DFT results

## Sn5S4Se6 (P-3m1)
PET-OMat-S+D3(BJ) (machine-learned potential) results
ΔEf: -0.4 eV atom⁻¹

## B3 AlP
DFT (PBE) results
ΔEf: -0.6 eV atom⁻¹
observed: formation enthalpy = -166.5 kJ/mol (single crystal, 298 K)

## BaAg2O2 (I4_1/amd, no. 141)
DFT (PBEsol) results
ΔEf: -1.1 eV atom⁻¹

## TaNbAsP (Imm2)
DFT (PBE) results
ΔEf: -0.8 eV atom⁻¹

## Al3As2P (Cmc2_1, no. 36)
DFT (PBE) results
ΔEf: -0.5 eV atom⁻¹

## Th4As3PTe4 (I-42m, no. 121)
r2SCAN+SOC results
ΔEf: -1.4 eV atom⁻¹

## AuP2I (Pmma, no. 51)
DFT (PBE) results
ΔEf: 0.1 eV atom⁻¹

## WMoTe4 (Pmn21)
r2SCAN+D3(BJ)+SOC results
remark: doubtful: it includes the strain energy of another functional's geometry
ΔEf: -0.2 eV atom⁻¹